At the r2SCAN ΔSCF on r2SCAN+rVV10 geometries level, an N atom (in C6H17N3Sn; bonded to 2 C and Sn; accepting an H bond from O; one of 3 alike) of the adsorbed product of the step O-Sn(NMe2)3* + H → O-Sn(NMe2)2(NMeCH2)* + H2 (earlier: Sn(NMe2)4 binds at O-H and loses NMe2 as HNMe2) on α-cristobalite SiO2(101) with 4.9 single silanols per nm² (coverage 0.61 per nm²) (remark: not checked against measurements; the product may have lower forms; less sure, as electrons probably drifted into a level that the hole pulls down) shows a N 1s XPS peak shift in binding energy, referenced to the N site bonded to 2 C and Sn in the gas-phase TDMASn precursor of 0.99 eV and a final-state (screening) part of the N 1s shift (relative to N bonded to 2 C and Sn in gaseous Sn(NMe2)4) of -0.70 eV.